Simulation summary

Formula; Functional; max. phonon frequency [cm⁻¹]; Frequency of the uppermost LO branch as q → 0 [cm⁻¹]
γ-AgMgSb; DFT (r2SCAN); 235; 234